Cs2HfF6 (P-3m1), scandium at the hafnium position (Sc_Hf) by r2SCAN with HSE06 band edges (remark: further charges may be stable) → emission FWHM at 300 K for electron capture in charge state 0 0.99 eV
ZnBr2 (I4_1/acd), zinc interstitial (Zn_i) by r2SCAN+rVV10 with HSE06 band edges (remark: further charges may be stable) → emission FWHM at 300 K for hole capture in charge state +1 0.56 eV
CaSb10O10S6 (C2/c), Eu on Ca's site by r2SCAN with HSE06 band edges (remark: The perfect crystal gains by a distortion that a defect or a carrier set off in another calculation, so it is probably unstable at 0 K, and these numbers are for the undistorted form) → emission FWHM at 300 K for hole capture in charge state 0 0.29 eV
Ga7BN8 (Cm), chromium at the gallium position (Cr_Ga), 4b site (0.34, 0.24, 0.17) by HSE → emission FWHM at 300 K for electron capture in charge state +1 0.65 eV
monoclinic Sr2CaWO6, fluorine at the oxygen position (F_O), 4e site (0.27, 0.73, 0.45) by r2SCAN with HSE06 band edges (remark: further charges may be stable) → emission FWHM at 300 K for hole capture in charge state 0 0.72 eV
CsTmS2 (R-3m), cesium antisite on the thulium site (Cs_Tm) by r2SCAN+rVV10 with HSE06 band edges (remark: further charges may be stable) → emission FWHM at 300 K for electron capture in charge state -1 0.40 eV
2H-SiC, carbon vacancy (V_C) by DD-RSH-CAM (remark: further charges may be stable) → emission FWHM at 300 K for hole capture in charge state +1 0.43 eV
CdSe (P6_3mc), selenium interstitial (Se_i) by r2SCAN+rVV10 with HSE06 band edges → emission FWHM at 300 K for electron capture in charge state +1 0.29 eV
wurtzite GaN (P6_3mc), tungsten at the gallium position (W_Ga) by r2SCAN with HSE06 band edges (remark: further charges may be stable) → emission FWHM at 300 K for electron capture in charge state +3 0.51 eV
ordered ZnTe0.5Se0.5 (P-4m2), nickel at the zinc position (Ni_Zn) by r2SCAN+rVV10 with HSE06 band edges → emission FWHM at 300 K for hole capture in charge state -1 0.22 eV
Sr8PtSi2O14 (C2), oxygen vacancy (V_O), Wyck. 4c, x/a = 0.04, y/b = 0.5, z/c = 0.76 by r2SCAN with HSE06 band edges (remark: further charges may be stable) → emission FWHM at 300 K for electron capture in charge state +1 0.60 eV
CaAlSiO4F (C2/c), Ca vacancy by r2SCAN with HSE06 band edges → emission FWHM at 300 K for electron capture in charge state -1 0.83 eV
Sr2GeO4 (P2_1/c), nitrogen at the oxygen position (N_O), 4e site (0.28, 0.52, 0.06) by HSE → emission FWHM at 300 K for hole capture in charge state -1 0.68 eV
BaMo4O8(PO4)2 (I-42m), hydrogen interstitial (H_i) by r2SCAN with HSE06 band edges → emission FWHM at 300 K for hole capture in charge state 0 0.55 eV
Sr6SnO8 (Fm-3m), Li on Sr's site by r2SCAN with HSE06 band edges (remark: further charges may be stable) → emission FWHM at 300 K for electron capture in charge state 0 0.63 eV
Si2(CN2)N2 (Aea2), gallium at the carbon position (Ga_C) by HSE → emission FWHM at 300 K for electron capture in charge state 0 0.64 eV
Mg3Te2Se (Cc), Mn on Mg's site, site 4a at 0.03 0.42 0.02 by r2SCAN+rVV10 with HSE06 band edges (remark: further charges may be stable) → emission FWHM at 300 K for electron capture in charge state +1 0.27 eV
K3Ge(OH)S3·H2O (P-1), sulfur antisite on the germanium site (S_Ge) by r2SCAN with HSE06 band edges (remark: further charges may be stable) → emission FWHM at 300 K for electron capture in charge state +2 0.70 eV
HP2-SiS2 (P21/c), P on Si's site, site 4e at 0.2 0.13 0.66 by r2SCAN with HSE06 band edges → emission FWHM at 300 K for hole capture in charge state 0 0.59 eV
GaAlF6 (R-3), F vacancy by r2SCAN with HSE06 band edges → emission FWHM at 300 K for hole capture in charge state 0 0.95 eV
LaMg2NbN4 (Pmn21), Zr on La's site by r2SCAN with HSE06 band edges (remark: further charges may be stable) → emission FWHM at 300 K for hole capture in charge state 0 0.54 eV
HfZr3O8 (I-42m), interstitial Hf by HSE (remark: further charges may be stable) → emission FWHM at 300 K for hole capture in charge state +3 0.58 eV
LiSi2N3 (Cmc2_1), praseodymium at the lithium position (Pr_Li) by r2SCAN with HSE06 band edges → emission FWHM at 300 K for hole capture in charge state +1 0.61 eV
YVO4 (I41/amd), Mo on V's site by r2SCAN with HSE06 band edges (remark: further charges may be stable) → emission FWHM at 300 K for hole capture in charge state 0 0.73 eV